Computed values

r2SCAN predicts that Ca3Sn(CN2)4 (space group R3m) has a volumetric mass density of 2.77 g/cm³, a formation energy ΔE$_{cp}$ relative to the most competing phases of 61 meV per atom and a cohesive energy E$_{c}$ of 5.60 eV per atom.

r2SCAN gives NbWSi (space group P-62m) a volumetric mass density of 10.97 g/cm³, a formation energy ΔE$_{cp}$ relative to the most competing phases of -6 meV per atom, a cohesive energy E$_{c}$ of 6.83 eV per atom and a total DOS at the Fermi energy of 0.31 per eV per atom.

r2SCAN+U gives Ti$_{5}$Ni$_{3}$GeO$_{15}$ (space group P2$_{1}$, #4) a volumetric mass density of 4.49 g/cm³ and a formation energy ΔE$_{cp}$ relative to the most competing phases of 64 meV per atom.

r2SCAN gives Co2WGa (space group Fm-3m) a volumetric mass density of 12.24 g/cm³, a formation energy ΔE$_{cp}$ relative to the most competing phases of 74 meV per atom, a cohesive energy E$_{c}$ of 5.09 eV per atom and a total DOS at the Fermi energy of 0.43 per eV per atom.

r2SCAN predicts that intermetallic MgNiPt$_{2}$ (space group P4/mmm, #123) has a volumetric mass density of 13.91 g/cm³, a formation energy ΔE$_{cp}$ relative to the most competing phases of 19 meV per atom, a cohesive energy E$_{c}$ of 4.95 eV per atom and a total DOS at the Fermi energy of 0.57 per eV per atom.

r2SCAN gives the scandium aluminum silicide ScAl$_{2}$Si$_{2}$ (space group P-3m1, #164) a volumetric mass density of 2.79 g/cm³, a cohesive energy E$_{c}$ of 4.43 eV per atom and a total DOS at the Fermi energy of 0.339 per eV per atom.

HSEsol gives ReMoRuIn$_{18}$O$_{36}$ (space group P3, #143) a volumetric mass density of 7.40 g/cm³ and a formation energy ΔE$_{cp}$ relative to the most competing phases of 28 meV per atom.

r2SCAN+U+rVV10 gives CuSr$_{2}$O$_{2}$I$_{2}$ (space group P4/mnc, #128) a volumetric mass density of 5.12 g/cm³ and a formation energy ΔE$_{cp}$ relative to the most competing phases of 12 meV per atom.